First-principles data

DFT (r2SCAN) predicts that Au10Zn6Ga [P-31m] has an average Bader volume of Au of 19.9 Å³, an average Bader volume of Zn of 11.3 Å³ and an average Bader volume of Ga of 13.4 Å³. DFT (r2SCAN) predicts that hexagonal SrIr$_{2}$Ga$_{9}$ [P6/mmm, No. 191] has a G of 46.3 GPa, an E of 119 GPa, a Poisson ratio of 0.28, a mass per unit volume of 8.12 g/cm³, an inverse volume compressibility of 85.8 GPa and an A$_{U}$ of 0.24.